According to r2SCAN meta-GGA, V2Mo5 [C2/m, #12] has a density of states within about 0.2 eV of the Fermi level of 0.526 states/eV per atom.
According to MS1, the FeCoAl2(110) surface [Fm-3m, #225] (10.0 Å film) (remark: doubtful) has a density of states within about 0.2 eV of the Fermi level of 0.409 states/eV per atom, a spin polarisation near the Fermi level of -8.38 % and a largest spin moment on one atom of 2.319 μB.
According to r2SCAN meta-GGA, the Ir2RhAl8(001) surface [Immm, #71] (17.1 Å film) has a density of states within about 0.2 eV of the Fermi level of 0.299 states/eV per atom.
At the v2-sregTM level, the Nb2WCN2(11-20) surface [P-6m2, #187] (8.8 Å film) shows a density of states within about 0.2 eV of the Fermi level of 0.445 states/eV per atom.
At the DFT (PBEsol) level, the BaCrS3(10-10) surface [P63/mmc, #194] (22.8 Å film) shows a density of states within about 0.2 eV of the Fermi level of 0.664 states/eV per atom, a spin polarisation near the Fermi level of 67.78 % and a largest spin moment on one atom of 1.737 μB.
According to HLE17, the (001) surface of MoIr2 [I41/amd] (5.8 Å film) has a density of states within about 0.2 eV of the Fermi level of 1.599 states/eV per atom.
According to HSE06 hybrid DFT, the Pd3CuGa2(010) surface [Ibam, #72] (6.6 Å film) has a density of states within about 0.2 eV of the Fermi level of 0.234 states/eV per atom.
At the vdW-DF-cx level, a slab model of the (001) surface of CaPdIn2 (about 8 Å thick, with Cd for the outermost In) shows a density of states within about 0.2 eV of the Fermi level of 0.478 states/eV per atom.
According to r2SCAN meta-GGA, the Ir6Al2B(111) surface [Fm-3m, #225] (18.1 Å film) has a density of states within about 0.2 eV of the Fermi level of 0.583 states/eV per atom.
At the r2SCAN meta-GGA level, the Mg5Zn(11-20) surface [P-6m2, #187] (9.4 Å film) (remark: doubtful) shows a density of states within about 0.2 eV of the Fermi level of 0.404 states/eV per atom.
According to r2SCAN meta-GGA, the Ti3CoSi2(001) surface [Pnnm, #58] (11.2 Å film) has a density of states within about 0.2 eV of the Fermi level of 0.958 states/eV per atom.
At the vdW-DF2 level, the Y6ZnSe5(010) surface [C2/m, #12] (18.2 Å film) shows a density of states within about 0.2 eV of the Fermi level of 0.440 states/eV per atom.
At the DFT (PBEsol) level, the Pd3Cu7(100) surface [C2/m, #12] (12.9 Å film) shows a density of states within about 0.2 eV of the Fermi level of 0.314 states/eV per atom.
According to HSE06 hybrid DFT, the Fe8Co2Si(100) surface [C2/m, #12] (13.7 Å film) has a density of states within about 0.2 eV of the Fermi level of 0.288 states/eV per atom, a spin polarisation near the Fermi level of -18.26 % and a largest spin moment on one atom of 3.211 μB.
At the DFT-LDA level, the (110) surface of K2NaZnF6 [Fm-3m] (5.9 Å film) shows a density of states within about 0.2 eV of the Fermi level of 0.610 states/eV per atom.
At the DFT (PBEsol) level, the Zr5S2(001) surface [C2/c, #15] (15.9 Å film) shows a density of states within about 0.2 eV of the Fermi level of 0.823 states/eV per atom.